Calculated properties

DFT (PBEsol) gives ordered Mg0.2Cd0.6Hg0.2S in R3m a lowest optical phonon at the zone centre (negative if imaginary) of 23.82 cm⁻¹.
hybrid DFT (HSE06) gives FrOsF6 in R-3m (+2% biaxial strain parallel to (10-10), zero out-of-plane strain) a lowest optical phonon at the zone centre (negative if imaginary) of 15.69 cm⁻¹.